When GaInP2 (space group Cmmm) is calculated with GFN1-xTB (tight binding), the volume is 25 Å³ per atom.
We ran PET-OMAD-S (machine-learned potential) on Pb2SeTe (space group R-3m) and found that its shear modulus (Hill average) is 20.31 GPa, its Young's modulus (Hill average) is 52.53 GPa, its elastic constant C11 is 68.57 GPa, its elastic constant C12 is 20.26 GPa, its elastic constant C13 is 36.76 GPa and its elastic constant C33 is 56.18 GPa.
When AlWC2 (space group P3m1) is calculated with r2SCAN, the resistivity times mean free path, ρλ (in the basal plane) is 17.80 10⁻¹⁶ Ω m² and the resistivity times mean free path, ρλ (along c) is 12.82 10⁻¹⁶ Ω m².
When L12 Co3Ti (space group Pm-3m) ((001) plane strained biaxially by +1.5%, remaining dimensions unchanged) is calculated with rSCAN (remark: doubtful), the magnetic moment is 0.7 μB per atom.
We ran PET-OMAD-S (machine-learned potential) on Sc2S (space group I4/mmm) and found that its lowest optical phonon at the zone centre (negative if imaginary) is 120.8 cm⁻¹.
We ran LDA on molybdenum diphosphide (MoP2) (space group C2/m) (at 9 gigapascals) and found that its volume is 14 Å³ per atom.
In experiments on TiO2 (Pbca), the band gap is 2.96 eV (brookite). When brookite (titania) is calculated with HSE06, the computed band gap is 3.9 eV.
We ran HISS on Ba2CrSbO6 (space group Fm-3m) and found that its magnetic moment is 0.3 μB per atom.
We ran PBEsol on Mg3HgS4 (space group R3m) (remark: without LO-TO splitting) and found that its highest zone-center phonon is 384 cm⁻¹.
We ran PBEsol on In2CdGeSbAs3 (space group Cm) (uniaxial strain ε = +0.75% along [010]) and found that its volume is 28 Å³ per atom.
When CoAsO4 (space group C2/m) is calculated with MACE-MPA-0+D3(BJ) (machine-learned potential), the volume is 11 Å³ per atom.
We ran rSCAN on Al2Ru (space group Cmcm) (remark: doubtful: it includes the strain energy of another functional's geometry) and found that its energy relative to the I4/mmm structure is 64.52 meV/atom.
We ran WC+SOC on GaIrSr2 (space group R3m) and found that its density of states within about 0.2 eV of the Fermi level is 0.690 states/eV per atom.
We ran PBEsol on anti-ThCr2Si2-type Er2BiO2 (space group I4/mmm) and found that its spin polarisation near the Fermi level is -94.43 % and its largest spin moment on one atom is 2.715 μB.
When ZnAgPd2 (space group P4/mmm) is calculated with BLYP (remark: doubtful), the mean Fermi velocity is 9.931 10⁵ m/s.
When BaPb2I6 (space group R-3m) is calculated with rVV10 (remark: doubtful), the hole mass (harmonic mean over directions) is 0.951 m_e.